{"formula": "a-In-Zn-O (cation ratio In:Zn = 1:5)", "case": "Zn atom (neighbours O at 1.97, 2.00 and 2.02 Å; nearest metal Zn at 2.72 Å; 1.91 Å from the defect) with the most spin in its sphere at an O vacancy with one H 2.1 Å away (charge 0; as H on metal; the missing O was bonded to 4 Zn; the metals nearest to the vacant site are Zn at 1.9 Å, Zn at 2.0 Å, Zn at 2.1 Å, Zn at 2.4 Å and Zn at 2.7 Å)", "xc": "r²SCAN", "remark": "not checked against measurements; a learned potential made the glass; it may ionize in a larger cell; the isotropic part lacks core polarization; this form is never the stable one in HSE06", "zinc-67 isotropic hyperfine constant [MHz]": 302, "smallest-magnitude principal value of the ⁶⁷Zn hyperfine tensor [MHz]": 293, "principal ⁶⁷Zn hyperfine coupling constant of intermediate magnitude [MHz]": 294, "largest-magnitude principal component of the zinc-67 hyperfine interaction [MHz]": 317}
{"formula": "a-Ga-Zn-O (cation ratio Ga:Zn = 1:2)", "case": "Zn atom (neighbours O at 1.93, 2.06, 2.09 and 2.14 Å; nearest metal Zn at 2.76 Å; 2.09 Å from the defect) at an O vacancy holding one H (charge 0; as H on metal; the missing O was bonded to 2 Ga and 1 Zn; nearest metals Ga at 1.7 Å, Ga at 2.0 Å, Zn at 2.1 Å, Zn at 2.5 Å and Zn at 3.4 Å)", "xc": "HSE06 on r2SCAN geometries", "remark": "not checked against measurements; a learned potential made the glass; the isotropic part lacks core polarization; this form is never the stable one in HSE06", "zinc-67 isotropic hyperfine constant [MHz]": 108, "smallest-magnitude principal value of the ⁶⁷Zn hyperfine tensor [MHz]": 99.0, "principal ⁶⁷Zn hyperfine coupling constant of intermediate magnitude [MHz]": 102, "largest-magnitude principal component of the zinc-67 hyperfine interaction [MHz]": 123}
{"formula": "amorphous In-Ga-Zn-O (In:Ga:Zn = 2:1:2)", "case": "Zn atom (neighbours O at 1.91, 1.99 and 1.99 Å; H at 1.76 Å; nearest metal In at 2.93 Å; 1.76 Å from the defect) at an O vacancy with one H 3.3 Å away (charge 0; as H on metal; the missing O was bonded to 1 In, 1 Ga and 1 Zn; the metals nearest to the vacant site are In at 1.7 Å, Zn at 2.1 Å, In at 2.2 Å, Ga at 3.4 Å and In at 3.5 Å)", "xc": "r²SCAN", "remark": "not checked against measurements; a learned potential made the glass; the isotropic part lacks core polarization; this form is never the stable one in HSE06", "zinc-67 isotropic hyperfine constant [MHz]": -10.4, "smallest-magnitude principal value of the ⁶⁷Zn hyperfine tensor [MHz]": -8.5, "principal ⁶⁷Zn hyperfine coupling constant of intermediate magnitude [MHz]": -10.0, "largest-magnitude principal component of the zinc-67 hyperfine interaction [MHz]": -12.7}
{"formula": "InGaZnO4 in the amorphous phase", "case": "Zn atom (neighbours O at 1.97, 1.97, 1.99 and 1.99 Å; nearest metal Zn at 2.84 Å; 4.66 Å from the defect) at an O vacancy holding one H (charge 0; as H on metal; the missing O was bonded to 1 In, 1 Ga and 2 Zn; nearest metals Ga at 2.0 Å, Zn at 2.2 Å, In at 2.3 Å, Zn at 2.4 Å and In at 3.5 Å)", "xc": "HSE06 on r2SCAN geometries", "remark": "not checked against measurements; a learned potential made the glass; it may ionize in a larger cell; the isotropic part lacks core polarization; this form is never the stable one in HSE06", "zinc-67 isotropic hyperfine constant [MHz]": 25.5, "smallest-magnitude principal value of the ⁶⁷Zn hyperfine tensor [MHz]": 24.7, "principal ⁶⁷Zn hyperfine coupling constant of intermediate magnitude [MHz]": 24.8, "largest-magnitude principal component of the zinc-67 hyperfine interaction [MHz]": 26.9}
{"formula": "a-In-Zn-O (cation ratio In:Zn = 1:2)", "case": "Zn atom (neighbours O at 1.92, 1.94 and 1.97 Å; nearest metal Zn at 2.75 Å; 1.89 Å from the defect) at an O vacancy with one H 2.7 Å away (charge 0; as H on metal; the missing O was bonded to 1 In and 3 Zn; the metals nearest to the vacant site are Zn at 1.8 Å, Zn at 1.9 Å, Zn at 1.9 Å, In at 2.6 Å and In at 2.9 Å)", "xc": "LAK on r2SCAN geometries", "remark": "not checked against measurements; a learned potential made the glass; it may ionize in a larger cell; the isotropic part lacks core polarization; this form is never the stable one in HSE06", "zinc-67 isotropic hyperfine constant [MHz]": 110, "smallest-magnitude principal value of the ⁶⁷Zn hyperfine tensor [MHz]": 99.0, "principal ⁶⁷Zn hyperfine coupling constant of intermediate magnitude [MHz]": 101, "largest-magnitude principal component of the zinc-67 hyperfine interaction [MHz]": 130}
{"formula": "a-Ga-Zn-O (cation ratio Ga:Zn = 1:5)", "case": "Zn atom (neighbours O at 1.82, 1.87 and 2.02 Å; nearest metal Ga at 2.86 Å; 2.08 Å from the defect) at an O vacancy with one H 2.4 Å away (charge 0; as H on metal; the missing O was bonded to 1 Ga and 3 Zn; the metals nearest to the vacant site are Ga at 1.7 Å, Zn at 2.1 Å, Zn at 2.1 Å, Zn at 2.5 Å and Ga at 3.2 Å)", "xc": "LAK on r2SCAN geometries", "remark": "not checked against measurements; a learned potential made the glass; the isotropic part lacks core polarization; this form is never the stable one in HSE06", "zinc-67 isotropic hyperfine constant [MHz]": -16.4, "smallest-magnitude principal value of the ⁶⁷Zn hyperfine tensor [MHz]": -10.1, "principal ⁶⁷Zn hyperfine coupling constant of intermediate magnitude [MHz]": -17.4, "largest-magnitude principal component of the zinc-67 hyperfine interaction [MHz]": -21.7}
{"formula": "a-Ga-Zn-O (cation ratio Ga:Zn = 2:1)", "case": "Zn atom (neighbours O at 1.96, 1.99 and 2.36 Å; nearest metal Zn at 2.86 Å; 1.81 Å from the defect) with the most spin in its sphere at an O vacancy (charge +1; the missing O was bonded to 2 Ga and 2 Zn; nearest metals Zn at 1.8 Å, Zn at 1.8 Å, Ga at 2.1 Å, Ga at 2.4 Å and Ga at 3.5 Å)", "xc": "LAK on r2SCAN geometries", "remark": "not checked against measurements; a learned potential made the glass; the isotropic part lacks core polarization; this form is never the stable one in HSE06", "zinc-67 isotropic hyperfine constant [MHz]": 467, "smallest-magnitude principal value of the ⁶⁷Zn hyperfine tensor [MHz]": 455, "principal ⁶⁷Zn hyperfine coupling constant of intermediate magnitude [MHz]": 459, "largest-magnitude principal component of the zinc-67 hyperfine interaction [MHz]": 487}
{"formula": "amorphous In-Ga-Zn-O (In:Ga:Zn = 1:1:2)", "case": "Zn atom (neighbours O at 1.93, 1.96, 2.01 and 2.01 Å; nearest metal Zn at 2.68 Å; 3.13 Å from the defect) at an O vacancy holding one H (charge 0; as H on metal; the missing O was bonded to 1 In and 2 Zn; nearest metals Zn at 1.7 Å, Zn at 2.0 Å, In at 2.3 Å, Zn at 3.0 Å and Zn at 3.1 Å)", "xc": "LAK on r2SCAN geometries", "remark": "not checked against measurements; a learned potential made the glass; the isotropic part lacks core polarization; this form is never the stable one in HSE06", "zinc-67 isotropic hyperfine constant [MHz]": 3.6, "smallest-magnitude principal value of the ⁶⁷Zn hyperfine tensor [MHz]": 2.9, "principal ⁶⁷Zn hyperfine coupling constant of intermediate magnitude [MHz]": 3.2, "largest-magnitude principal component of the zinc-67 hyperfine interaction [MHz]": 4.6}